Simulation summary

gaseous Ru(acac)(CO)⁻, triplet, anion of: (acetylacetonato)(carbonyl)ruthenium by PBE0-D3(BJ)//ωB97X-D3(BJ) (remark: the singlet is spin-contaminated, so the true gap may differ much; a ground state's spin is unsure) -> singlet–triplet electronic energy gap (ES − ET) 0.09 eV
gas-phase reaction SiF2(CH3)2 → SiF2CH2 + CH4 by transition-state theory on ωB97M-V//PBE0-D3(BJ) with Lindemann falloff (remark: this method missed its lab check on main-group rates) -> log₁₀ of the unimolecular rate constant k_uni (s⁻¹) at 300 °C in 100 Pa of N₂ -21.6
wurtzite GaN co-doped with Ca (16.7% of cation sites) and Hf (16.7% of cation sites), zero stress, one Ga₃₂Ca₈Hf₈N₄₈ special quasirandom structure (SQS) by HSE06 hybrid DFT (remark: this method missed its lab check) -> calculated band-gap energy (counting any defect levels) 2.44 eV
monoclinic ZrO₂ (P21/c) with 6.25% of its metal sites occupied by Si and 3.12% of its O sites empty, the vacancies being uncompensated, zero stress, one Zr₃₀Si₂O₆₂ special quasirandom structure (SQS) by r2SCAN+rVV10 (remark: not checked against measurements) -> pseudocubic lattice parameter, shortest axis 5.147 Å, bpc (apc ≤ bpc ≤ cpc) 5.169 Å, max(apc, bpc, cpc) 5.355 Å